r²SCAN gives Sc<sub>3</sub>In<sub>2</sub>N<sub>5</sub> in C2/m, No. 12 (remark: doubtful: it includes the strain energy of another functional's geometry) a heat of formation of -1.25 eV atom⁻¹. r²SCAN predicts that Sr<sub>2</sub>ZrTiO<sub>6</sub> in P4/mmm, No. 123 has a calculated band gap of 2.81 eV. PBEsol+D3 gives a two-dimensional crystal of BiSbTe<sub>3</sub> in R3m, No. 160 (N = 2 layers) (remark: doubtful) an ionization potential of 4.91 eV. PBEsol predicts that the (001) face of rutile-type VF<sub>2</sub> (6.5 Å slab) has a magnetic moment per atom of 1.00 μB/atom. PET-OMat-S (machine-learned potential) predicts that a neutral barium-site vacancy (V<sub>Ba</sub>) in Ba<sub>2</sub>ZrTiO<sub>6</sub> in Fm-3m, No. 225 (supercell size: 40 atoms, reference: pure elements) has an energy of formation of 7.92 eV. LDA (VWN) predicts that MoSeTe in P6<sub>3</sub>mc, No. 186 has a hole effective mass (harmonic mean over directions) of 1.082 mₑ. SevenNet-0 (machine-learned potential) predicts that the (100) surface of Hg5Se4Te in I-4m2 (6.6 Å film) has an E<sub>surf</sub> of 0.12 J/m2. LDA predicts that a sheet of WReS4 in Cm (1 layer) (remark: doubtful: it includes the strain energy of another functional's geometry) has a heat of formation of -0.69 eV atom⁻¹. PET-OMAD-S (machine-learned potential) predicts that a tin substitutional on germanium (Sn<sub>Ge</sub>) (next to 4 Ge) in Ge<sub>2</sub>Si in I-4m2, No. 119 (1-in-20 replacement) has an energy of substitution of 0.29 eV. PBEsol predicts that the (11-20) face of TiTaC<sub>2</sub> in R-3m, No. 166 (7.7 Å slab) has an E<sub>vac</sub> − E<sub>F</sub> of 4.00 eV. rev-vdW-DF2 gives a two-dimensional crystal of WMoTe<sub>4</sub> in Cm, No. 8 (1-layer slab) (remark: doubtful: it includes the strain energy of another functional's geometry) a heat of formation of 0.03 eV atom⁻¹. LAK predicts that Si<sub>5</sub>C<sub>3</sub> in Pm, No. 6 has a mean density of states in a window of roughly ±0.4 eV centred on E<sub>F</sub> of 0.111 states/eV per atom.